Computed values

bare AlN(10-10) slab, recoil ejection of Al from the surface, kick 25° from the outward normal at a random open azimuth to the Al atom, which has 3 Al-N bonds to the surface and lies 0.21 Å below the highest atom, 0.93 nm² cell at 0 K by r²SCAN (remark: on a coarse k-mesh that may miss the band edges) -> calculated band gap of the slab (before the kick) 3.16 eV
α-cristobalite SiO2(101), 4.9 nm⁻² F, + 4.9 nm⁻² HF, recoil ejection of HF from the surface, kick along the outward normal to the group HF as a whole, which has no covalent bonds to the surface and whose F lies 1.21 Å below the highest atom, 1.63 nm² cell at 0 K by r²SCAN (remark: on a coarse k-mesh that may miss the band edges) -> calculated band gap of the slab (before the kick) 7.11 eV